First-principles data

crystal; symmetry; theory; real relative permittivity (n² − k²) at 633 nm; imaginary part of the relative permittivity at 633 nm
Sm2Ir3Ge5; Ibam; r2SCAN; 6.4; 14
IrNi2Fe2; C2/m; r2SCAN; -8.7; 31
InPd2Yb2; P4/mbm; r2SCAN; -9.5; 16
HfIr2; I41/amd; r2SCAN; 13; 26
In3Zr12Sc; P4/mmm; r2SCAN; -5.0; 22
Mn4ZnS8; F-43m; r2SCAN; 5.8; 7.9
Zn4CuLa2Si3; P-4m2; r2SCAN; 5.0; 24
LaY3Al2; Pmc21; r2SCAN; -3.2; 18
AuPd2Ba2; C2/m; r2SCAN; 2.9; 12
GaPtY2; P2_1/m; r2SCAN; -5.4; 15
In3Pt2NiY3; P-62m; r2SCAN; 6.1; 19
PtIr2RuLa6; R3; r2SCAN; 4.6; 18
TaH; Cccm; r2SCAN; -0.68; 19
Pt6HfSc5; Immm; r2SCAN; -6.3; 7.5
TaNbMo2; Fm-3m; r2SCAN; -3.2; 18
Y4GeSiS2; I-4m2; r2SCAN; 3.7; 9.9
CuAu2Zn6; Immm; r2SCAN; -22; 13
La2PI2; P-3m1; r2SCAN+rVV10; 3.2; 3.2
PdRhMgY; F-43m; r2SCAN; -8.8; 12
Pd8Se; P-62m; r2SCAN; -11; 20
Nb4CAs2; Pbam; r2SCAN; 1.8; 22
GaAg10Mg6; P-31m; r2SCAN; -16; 12
SnAgSrBa; F-43m; r2SCAN; 2.9; 9.9
Sn3Sr7N2; Cmmm; r2SCAN; 8.8; 11